the reaction SiHCl3* → SiCl3* + H* on Si-terminated NiSi2(111) precovered with 5.2 CH2CHCH2 per nm², 1.15 nm² cell by harmonic transition-state theory on rev-vdW-DF2 (remark: this method missed its lab check on clean surfaces' barriers; the layer has a lower arrangement that the search missed; the surface itself rearranges; the search may have missed a lower arrangement of the layer; no saddle was found on the path; may be too fast, as any rise to the separated fragments isn't counted) → log₁₀ of the reaction probability per gas-surface collision at 300 °C, without blocking by the layer -7.0
H2O2* → OOH* + H* on Mo(110) already carrying 10.7 × 10¹⁴ O adatoms/cm², 1.12 nm² cell by harmonic transition-state theory on RPBE//rev-vdW-DF2 (remark: the layer has a lower arrangement that the search missed; any barrier to entering the layer is left out; only an estimate, as no saddle converged) → log₁₀ of the reaction probability per gas-surface collision at 300 °C, without blocking by the layer -10.9
the reaction Ru(CH2CHCHCH2)(PhEt)* → Ru(CH2CHCHCH2)* + PhEt* on Ru(10-15) precovered with 5.9 NH per nm², 1.69 nm² cell, PhEt: ethylbenzene by harmonic transition-state theory on r2SCAN+rVV10//rev-vdW-DF2 (remark: the same calculation in rev-vdW-DF2 missed its lab check on clean surfaces' barriers; the barrier may be far too high, as the path may not begin at the reactant's lowest pose; the layer rearranges into a higher form than its reference, and a lower one may exist; the search may have missed a lower arrangement of the layer; may be too fast, as any rise to the separated fragments isn't counted) → log₁₀ of the reaction probability per gas-surface collision at 300 °C, without blocking by the layer 0.0
the reaction SiH3CH3* → SiH2CH3* + H* on Ni/Si-terminated NiSi(111) precovered with 1.9 dmap per nm², 1.54 nm² cell, dmap: 1-dimethylamino-2-propoxide by harmonic transition-state theory on r2SCAN+rVV10//rev-vdW-DF2 (remark: the same calculation in rev-vdW-DF2 missed its lab check on clean surfaces' barriers; the layer has a lower arrangement that the search missed; the saddle has no imaginary mode on a rigid slab; the barrier may be too low, as DFT didn't follow the whole path; any barrier to entering the layer is left out) → log₁₀ of the reaction probability per gas-surface collision at 300 °C, without blocking by the layer -0.7